Computed values

Compound; System; Functional; Remark; Quadrupole coupling C_Q of ¹⁷O [MHz]
amorphous In-Ga-Zn-O (In:Ga:Zn = 1:1:2); "O atom (bonded to 2 Ga and 1 Zn; 3.66 Å from the defect) at interstitial H (charge +1; as a hydroxyl; nearest metals Ga at 2.4 Å, Zn at 2.6 Å, Zn at 2.8 Å, Ga at 2.8 Å and In at 3.0 Å)"; HSE06 on r²SCAN geometries; "such values missed their lab check; a learned potential made the glass"; -4.17